## Mg2NiSn (space group P63/mmc)
DFT-HSE06 results
calculated band gap: 0.00 eV

## SrRh5As2 (space group Immm)
DFT-r2SCAN results
unscreened Drude plasma energy: 3.54 eV
minimum principal-axis bare plasma energy ħω_p,min: 3.19 eV
lowest plasmon energy: 14.27 eV
Q<sub>LSP</sub> (−ε′/ε″) at 633 nm: 0.19
total solar absorptance of an opaque surface: 40 %
VLT (10 nm film): 23 %

## La3IrS2 (space group I4/mmm)
r2SCAN+rVV10 results
11 component of the elastic stiffness tensor in Voigt notation: 110 GPa
12 component of the elastic stiffness tensor in Voigt notation: 65.4 GPa
13 component of the elastic stiffness tensor in Voigt notation: 48.6 GPa
33 component of the elastic stiffness tensor in Voigt notation: 180 GPa
44 component of the elastic stiffness tensor in Voigt notation: 31.6 GPa
66 component of the elastic stiffness tensor in Voigt notation: 56.7 GPa

## AgS<sub>3</sub>Br (space group P-1)
r2SCAN+rVV10 results
in-plane m<sub>e</sub>*: 0.64 mₑ
DOS effective mass m<sub>d</sub>* of the conduction band: 1.6 mₑ
conduction-band effective DOS at 300 K: 5.1e+19 cm⁻³
gap to the next-higher conduction band: 1.31 eV
hole mass: 1.6 mₑ
m<sub>h</sub>* (∥ layers): 1.1 mₑ

## Mg2ZnAl (space group Amm2)
DFT-r2SCAN results
unscreened Drude plasma energy: 7.66 eV
minimum principal-axis bare plasma energy ħω_p,min: 6.66 eV
lowest plasmon energy: 12.56 eV
Q<sub>LSP</sub> (−ε′/ε″) at 633 nm: 0.91
total solar absorptance of an opaque surface: 20 %
VLT (10 nm film): 11 %

## Cu2C5NH4SBr (space group Pc)
DFT-r2SCAN results
S NQCC (absolute value): 28.6 MHz
frequency of the uppermost S NQR line: 14.6 MHz
principal EFG component V<sub>zz</sub> at the Br site: 14.7 ×10²¹ V/m²
η<sub>Q</sub>(Br): 0.71
Br NQCC (absolute value): 110 MHz
frequency of the uppermost Br NQR line: 59.5 MHz

## NiSnCl<sub>6</sub> (space group P-31c)
r2SCAN+U+rVV10 results
normalized first moment of the occupied Cl 3p projected density of states about the VBM: -1.70 eV

## C<sub>9</sub>H<sub>14</sub>N<sub>4</sub>O<sub>3</sub> (space group Pc)
r2SCAN+rVV10 results
CBM effective mass: 5.50 mₑ

## Hg<sub>3</sub>ZrSe<sub>2</sub>Br<sub>6</sub> (space group P2<sub>1</sub>/c)
r2SCAN+rVV10 results
ratio of bulk to shear moduli (K/G): 2.32
longitudinal speed of sound: 2.48 km s⁻¹
v<sub>t</sub>: 1.30 km s⁻¹
mean sound velocity v<sub>m</sub>: 1.45 km s⁻¹
T<sub>Debye</sub>: 139 K
κ<sub>min</sub>: 0.29 W m-1 K-1

## ScMgAuIn (space group F-43m)
DFT-r2SCAN results
L* value: 72
a* coordinate in CIELAB color space: 2
CIELAB b*: -10
C*: 10

## MnMoSe<sub>4</sub> (space group Cm)
r2SCAN+rVV10 results
average Bader volume per Mn atom: 10.0 Å^3
average Bader volume per Mo atom: 13.9 Å^3
average Bader volume per Se atom: 25.5 Å^3

## Cs3Ac2NpS6 (space group C2/m)
r2SCAN+rVV10 results
magnetization M: 0.00 μB per atom

## Fr<sub>3</sub>IrF<sub>6</sub> (space group C2/m), 193Ir Mössbauer parameters
DFT-r2SCAN results
δ(Ir) relative to metallic Ir: -3.10 mm/s

## LaZnPO (space group R-3m)
r2SCAN shifted to the HSE06 gap results
calculated absorption onset energy minus bandgap: 0.50 eV
direct absorption onset at α = 10 μm⁻¹: 2.89 eV
direct optical absorption coefficient α at λ = 589 nm: 0.025 per μm
photovoltaic efficiency limit of a 0.5 μm film from direct optical transitions: 11.4 %

## HfZrGa<sub>2</sub> (space group Amm2)
DFT-r2SCAN results
plasma frequency: 4.23 eV
root-mean-square Fermi velocity: 5.14 ×10⁵ m/s
figure of merit ρ<sub>0λ</sub>: 14.4 ×10⁻¹⁶ Ω m²
minimum unscreened plasma frequency: 3.04 eV
largest intraband plasma frequency: 5.62 eV
resistivity × MFP along the best axis: 7.78 ×10⁻¹⁶ Ω m²

## LaRhCuSn<sub>2</sub> (space group P4/nmm)
DFT-r2SCAN results
calculated band gap with SOC: 0.00 eV